Computed values

Ag(100)/KHgF3(100) | r²SCAN+rVV10 with HSE06 band edges (remark: this method failed a lab check: a barrier's change between two metals on one substrate) | electron barrier: 0.899 eV | hole barrier: 1.27 eV
Fe3Si/SiGe(100) interface | r²SCAN with HSE06 band edges | electron barrier: 0.902 eV | hole barrier: 0.132 eV
P63/mmc Mg(10-10) on R-3c GaF3(01-12) | r²SCAN+rVV10 with HSE06 band edges (remark: this method failed a lab check: a barrier's change between two metals on one substrate) | electron barrier: 0.198 eV | hole barrier: 7.56 eV
ThN(111)/Ga2S3(010) | r²SCAN+rVV10 with HSE06 band edges (remark: this method failed a lab check: a barrier's change between two metals on one substrate) | electron barrier: 1.56 eV | hole barrier: 1.41 eV